{"formula": "C3H6N8", "sg": "P-1, No. 2", "xc": "HSE06+D3(BJ)", "remark": "doubtful", "reciprocal of the direction-averaged inverse hole effective mass [m0]": 2.694}
{"formula": "CaBePH", "sg": "P3m1", "xc": "r2SCAN+SOC", "reciprocal of the direction-averaged inverse hole effective mass [m0]": 0.447}
{"formula": "Ga5Al3Se7S", "sg": "P3m1", "case": "at 1 GPa", "xc": "r2SCAN meta-GGA", "reciprocal of the direction-averaged inverse hole effective mass [m0]": 0.565}
{"formula": "MgLaLuO4", "sg": "Aem2", "xc": "AM05", "remark": "doubtful", "reciprocal of the direction-averaged inverse hole effective mass [m0]": 1.820}
{"formula": "B2S2O9", "sg": "C2", "xc": "rev-vdW-DF2", "remark": "doubtful", "reciprocal of the direction-averaged inverse hole effective mass [m0]": 2.817}
{"formula": "potassium tetrachloroaurate", "sg": "P2_1/c, No. 14", "xc": "optB88-vdW", "remark": "doubtful", "reciprocal of the direction-averaged inverse hole effective mass [m0]": 3.066}
{"formula": "Cs2KRbSe6", "sg": "Cm, No. 8", "xc": "MS0", "reciprocal of the direction-averaged inverse hole effective mass [m0]": 2.869}
{"formula": "As3SbTe6", "sg": "P2_1/m, No. 11", "xc": "TM", "reciprocal of the direction-averaged inverse hole effective mass [m0]": 0.388}
{"formula": "SiN2", "sg": "Pa-3", "case": "+2.4% biaxial strain in the (001) plane, other dimensions held", "xc": "DFT-LDA", "remark": "doubtful", "reciprocal of the direction-averaged inverse hole effective mass [m0]": 0.723}
{"formula": "AuRhS2", "sg": "P6_3/mmc, No. 194", "xc": "r2SCAN meta-GGA", "reciprocal of the direction-averaged inverse hole effective mass [m0]": 0.860, "G_Hill [GPa]": 36.00, "Young's modulus (Voigt–Reuss–Hill average) [GPa]": 97.90, "stiffness matrix element C11 [GPa]": 151.4, "stiffness matrix element C12 [GPa]": 64.96, "stiffness matrix element C13 [GPa]": 92.11}
{"formula": "Mg4SSe2Te", "sg": "Pmm2, No. 25", "case": "at p = 2 GPa", "xc": "DFT (PBEsol)", "remark": "doubtful", "reciprocal of the direction-averaged inverse hole effective mass [m0]": 0.629}
{"formula": "SiSn", "sg": "I-4", "case": "+1.6% biaxial strain in the (001) plane", "xc": "GLLB-SC", "reciprocal of the direction-averaged inverse hole effective mass [m0]": 0.129}